Calculated properties

1. Ga4Ti2Tm [#139]: DFT-r2SCAN mean atoms-in-molecules (AIM) charge on Tm 1.50 e, mean atoms-in-molecules (AIM) charge on Ti 1.04 e, mean atoms-in-molecules (AIM) charge on Ga -0.90 e